formula & method & remark & ΔE$_{form}$ with CH$_4$, NH$_3$ and H$_2$ gases as the energy reference [eV] \\
\hline
CH$_3$NH on Si-terminated TiSi(210) (b < c < a setting) & rev-vdW-DF2 & this method missed its lab check & 0.14 \\